{"compound": "Ir2Ru4Pt3Cu3O24", "space_group": "Cmmm", "method": "r²SCAN", "remark": "the magnetic order is undecided", "largest atomic moment [μB]": 0.94, "magnetisation [T]": 0.15, "size of the spin polarisation at Fermi level [%]": 7}
{"compound": "ThAl3 intermetallic", "space_group": "P6_3/mmc", "method": "r²SCAN", "spin polarisation of the current, negative for the minority spin [%]": 0.00, "lowest plasma frequency of any direction [eV]": 4.24, "highest plasma frequency of any direction [eV]": 5.19, "resistivity times mean free path [10⁻¹⁶ Ω m²]": 14.0, "resistivity times mean free path, along the best axis [10⁻¹⁶ Ω m²]": 11.6, "resistivity times mean free path, along the worst axis [10⁻¹⁶ Ω m²]": 15.7}
{"compound": "Hf4Au3AlN2", "space_group": "P-3m1", "method": "r²SCAN", "energy of formation [eV per atom]": -0.98}
{"compound": "LaHf2N3 (lanthanum hafnium nitride)", "space_group": "Immm", "method": "GGA-PBEsol", "energy of formation [eV per atom]": -1.73}
{"compound": "Nb14C6NTe7Se7", "space_group": "P321", "method": "r2SCAN+rVV10", "net moment [μB per atom]": 0.00}
{"compound": "HgIr2Se4 (mercury iridium selenide)", "space_group": "P2_1/m", "method": "r²SCAN", "density [g/cm³]": 8.53, "energy above competing phases [meV/atom]": 87, "cohesive energy [eV/atom]": 3.83}
{"compound": "ZrNbO4 (zirconium niobium oxide)", "space_group": "C2/m", "method": "r²SCAN", "shear modulus [GPa]": 50, "Young's modulus [GPa]": 137}
{"compound": "M'-TaYO4", "space_group": "P2/c", "method": "r²SCAN", "electronic permittivity by r2SCAN": 4.30}
{"compound": "ZrWMo intermetallic", "space_group": "Imma", "system": "(101) slab", "method": "r²SCAN", "work function [eV]": 3.06}
{"compound": "LuPaO4 (lutetium protactinium oxide)", "space_group": "P4/mmm", "method": "HSE", "computed band gap [eV]": 3.95}
{"compound": "ScWC (scandium tungsten carbide)", "space_group": "Imma", "method": "GGA-PBEsol", "volume [Å³ per atom]": 14.1}
{"compound": "A15 PtNb3", "method": "r²SCAN", "net moment [μB per atom]": 0.00}
{"compound": "CsW3Te3 (cesium tungsten telluride)", "space_group": "P6_3/m", "method": "r2SCAN+rVV10", "density [g/cm³]": 8.63, "energy above competing phases [meV/atom]": -17, "cohesive energy [eV/atom]": 5.19}
{"compound": "AgCu2Se2 (silver copper selenide)", "space_group": "P-42_1m", "system": "(102) slab", "method": "r²SCAN", "surface energy [J/m²]": 0.36}
{"compound": "Ge3Te2O12", "space_group": "P21/c", "system": "(10-1) surface", "method": "r²SCAN", "surface energy [J/m²]": 1.09}
{"compound": "Y2Si2O7", "space_group": "C2/c", "method": "r2SCAN+rVV10", "density [g/cm³]": 4.34, "energy above competing phases [meV/atom]": 74, "cohesive energy [eV/atom]": 6.96, "observed": "Y2Si2O7 (β, C2/m): density 4.02 g/cm³ (theoretical (X-ray) density)"}
{"compound": "La3NTe3", "space_group": "I4_132", "method": "r²SCAN", "volume [Å³ per atom]": 32.1}
{"compound": "C8O15S(10-17) surface", "space_group": "R3", "method": "r2SCAN+rVV10", "surface energy [J/m²]": 0.11}
{"compound": "Hf4TaC5 (hafnium tantalum carbide)", "space_group": "R-3m", "method": "r²SCAN", "energy of formation [eV per atom]": -1.03}
{"compound": "Mo3W3TaCuS14", "space_group": "R3", "method": "r2SCAN+rVV10", "shear modulus [GPa]": 41, "Young's modulus [GPa]": 103}
{"compound": "Ni13Si3", "space_group": "Im-3m", "method": "r²SCAN", "volume [Å³ per atom]": 10.4}
{"compound": "CaAu2HfO4 (calcium gold hafnium oxide)", "space_group": "P2/m", "method": "r²SCAN", "computed band gap [eV]": 2.36}
{"compound": "AcCo2Si2 (actinium cobalt silicide)", "space_group": "P2_1/c", "system": "(013) slab, ISPIN = 1", "method": "r²SCAN", "work function [eV]": 3.78}
{"compound": "MgAl2Te4", "space_group": "I-42m", "system": "(103) surface", "method": "r2SCAN+rVV10", "surface energy [J/m²]": 0.51}